First-principles data

Task: estimate the DD-r2SCANH with spin-orbit coupling result for CsTaO3 (space group R3m).
Answer: computed band gap 5.12 eV